Computed values

At the r²SCAN level, the (10-10) surface of MoP (P-6m2) (WC-type structure, 16.8 Å slab, cut between atomic planes 1.87 Å apart, with P outermost on one side and Mo on the other, reconstructed in a cell of 6.36 × 6.47 Å, on the side cut with Mo outermost, for the P atom 0.73 Å below the outermost atom) (remark: r2SCAN probably overstates the clean faces' magnetism) shows a Bader effective charge Q of -0.79 e and a closest P-Mo contact of 2.402 Å. At the r²SCAN level, the (111) surface plane of PbSe (Fm-3m) (17.8 Å slab, with a stepped cut in a cell of 4.37 × 7.57 Å, for the outermost Pb atom) (remark: may depend on the slab's thickness) shows a Bader effective charge Q of 0.79 e and a closest Pb-Se contact of 2.745 Å. According to r²SCAN, the (10-10) surface plane of Al<sub>3</sub>Ni<sub>2</sub> (P-3m1) (D513 structure, 17.3 Å slab, cut between atomic planes 1.16 Å apart, with Al outermost on one side and Ni and Al on the other, reconstructed in a cell of 6.30 × 6.30 Å at 101°, on the side cut with Ni and Al outermost, for the Al atom 0.99 Å below the outermost atom) has a Bader effective charge Q of 1.62 e and a closest Al-Ni contact of 2.373 Å. According to r²SCAN+rVV10, the (10-10) surface plane of S<sub>2</sub>Zr (P-3m1) (1T polytype, 15.9 Å slab, with a stepped cut in a cell of 3.68 × 11.71 Å, for the Zr atom 1.58 Å below the outermost atom) has a Bader effective charge Q of 2.15 e and a closest Zr-S contact of 2.428 Å. At the r²SCAN level, the (311) surface plane of Pt (Fm-3m) (15.4 Å slab, with a stepped cut in a cell of 2.79 × 9.24 Å, for the Pt atom 0.95 Å below the outermost atom) (remark: a lower, probably false magnetic state was set aside) shows a Bader effective charge Q of -0.03 e and a minimum Pt-Pt distance of 2.686 Å. At the r²SCAN level, the (111) surface plane of NTi (Fm-3m) (17.1 Å slab, with a stepped cut in a cell of 5.98 × 5.98 Å at 60°, on one of the slab's two faces, for the N atom 2.16 Å below the outermost atom) (remark: r2SCAN probably overstates the clean faces' magnetism) shows a Bader effective charge Q of -1.73 e and a closest N-Ti contact of 2.007 Å.